## VFeIrNi (space group P$\bar{1}$, no. 2)
PBEsol+DMFT results
maximum PM-phase persistent d-shell moment: 1.226 μ_B
largest instantaneous d-electron local moment: 2.124 μ_B
mass enhancement m*/m: 2.238

## Ba$_3$OS$_2$ (space group P$\bar{3}$m1, no. 164), uniaxial strain ∥ [1$\bar{1}$00]: +1.6%
mBEEF results
mean atomic volume: 29.2 Å3/atom

## Ge9C5 (space group R3m)
DFT-LDA results
remark: doubtful: it includes the strain energy of another functional's geometry
ΔE$_f$: 0.47 eV atom⁻¹

## MgCuTeF (space group P4/nmm, no. 129)
GGA-PBEsol results
mean atomic volume: 16.4 Å3/atom

## Cu2Pt (space group Fd-3m)
SCAN results
remark: doubtful: it includes the strain energy of another functional's geometry
ΔE$_f$: -0.05 eV atom⁻¹

## Ga$_2$NP (space group P3m1, no. 156), (10$\bar{1}$0)-plane biaxial strain: +2.4%
r2SCAN meta-GGA results
remark: doubtful: the average over energy may be far from the value at the Fermi level itself, and can even change the other way
average DOS within approximately ±0.2 eV of the Fermi level: 0.064 states/eV per atom

## Ti$_4$C$_2$GeCd (space group P$\bar{6}$m2, no. 187)
DFT-LDA results
theoretical band gap: 0.00 eV

## Ti3Fe2Zn (space group P4/mmm)
AM05 results
average DOS within approximately ±0.4 eV of the Fermi level: 0.663 states/eV per atom